compound	symmetry	theory	reflectance (450 nm) [%]	reflectance (550 nm) [%]	reflectance (633 nm) [%]	reflectance (650 nm) [%]
Sr3Pd4In4	No. 217	DFT-r2SCAN	49	44	56	61
Ca3MgAl	No. 63	DFT-r2SCAN	47	55	65	65
Hf2PdAl	P4/nmm	DFT-r2SCAN	43	52	55	56
K2Ga2Sn	No. 139	DFT-r2SCAN	54	48	48	46
Pt2AgAu9	No. 123	DFT-r2SCAN	57	58	61	63
Au4Ga2Sn	No. 166	DFT-r2SCAN	79	76	78	78
Mg7Au2	No. 164	DFT-r2SCAN	77	80	81	81
Mg5Ag2Ga	No. 55	DFT-r2SCAN	80	81	80	80
BaPt2In5	Immm	DFT-r2SCAN	57	63	66	67
Ca2TiRh5Si2	No. 127	DFT-r2SCAN	45	46	48	49
Sn2SbTe4	No. 65	r2SCAN+rVV10	65	60	60	59
Rh4ZnGe2	No. 123	DFT-r2SCAN	46	47	50	51
BiSc2WO8	No. 65	DFT-r2SCAN	18	20	16	15
RhAuZn4	No. 71	DFT-r2SCAN	44	51	58	59
ordered Pd7Ga0.5Al0.5	No. 123	DFT-r2SCAN	60	66	69	69
ZrRuAl3	No. 221	DFT-r2SCAN	50	47	52	52
Ca2HfTiP4	No. 10	DFT-r2SCAN	31	33	44	45
Cr2Ni9Al	P4/mmm	DFT-r2SCAN	64	68	69	69
Ca2LaMg9	No. 166	DFT-r2SCAN	64	63	71	72
Au2Bi2Sb	No. 166	r2SCAN+rVV10	87	87	86	86
PtZn5	Cmmm	DFT-r2SCAN	66	73	69	69
Ti2Ni9Sn	No. 123	DFT-r2SCAN	63	64	67	68
RhPt2B	Cm	DFT-r2SCAN	56	61	65	66
Gd2Zn17	R-3m	DFT-r2SCAN	64	61	59	59
La2Mg4RuIr	Amm2	DFT-r2SCAN	53	51	54	54
Ca3Pd	No. 62	DFT-r2SCAN	52	67	71	71
Ti4Pd5Zn	No. 123	DFT-r2SCAN	46	52	58	59
Zr3Cu3C	Fd-3m	DFT-r2SCAN	48	56	59	59
YMgGa3	I-4m2	DFT-r2SCAN	52	60	58	58
Sn3Sb	No. 21	r2SCAN+rVV10	83	83	83	83
Ca2YGa6	No. 191	DFT-r2SCAN	36	45	49	49
shandite-type Rh3Pb2Se2	-	DFT-r2SCAN	47	44	46	46